DFT results

At the r²SCAN level, a (101)-oriented DyMo4Fe8 surface (I4/mmm, tetragonal) shows a surface formation energy of 2.51 J/m².

At the r²SCAN+rVV10 level, a (123)-oriented RbTlBr4 surface (I41/a, tetragonal) shows a surface formation energy of 0.19 J/m².

According to r²SCAN, the (310) surface of Mn14CoGe (Pm-3m) has a surface formation energy of 1.61 J/m².

According to GGA-PBEsol, a (312)-oriented W2B surface (I4/mcm, tetragonal) has a surface formation energy of 3.67 J/m².

According to r²SCAN, the (110) surface of Mn3Co2Si (Fd-3m) has a surface formation energy of 2.17 J/m².

According to r²SCAN, a (001)-oriented TeO2F2 surface (I41md, tetragonal) (remark: may be polar) has a surface formation energy of 0.77 J/m².

At the r²SCAN+U level, a (101)-oriented FePO4 surface (I41/amd, tetragonal) shows a surface formation energy of 0.64 J/m².

According to r²SCAN, a (311)-oriented NaFeCr4S8 surface (F-43m, cubic) has a surface formation energy of 0.63 J/m².